triclinic W<sub>2</sub>CrN<sub>3</sub> in P1, #1 was studied in DFT-PBE, where its a equals 2.868 angstrom, its lattice parameter b equals 3.978 angstrom, its unit-cell parameter c equals 5.656 angstrom, its density ρ equals 12.99 g/cc, its average nearest-neighbor distance equals 2.112 angstrom and its mean interatomic distance between chromium and its 6 nearest neighbouring atoms equals 2.180 angstrom. TaW2MoS8 in Pmm2 was studied in PBE+D3(BJ), where its a equals 3.193 angstrom, its lattice parameter b equals 11.98 angstrom and its unit-cell parameter c equals 5.535 angstrom.